Calculated properties

K2Hf3O8 (space group P-1, No. 2) was studied in r2SCAN0, where its formation energy equals -3.0 eV per atom.